Computed values

PBE gives Ta2N2PBr in #7 a mean bond length between the Br site and its 2 nearest neighbours of 2.735 Å.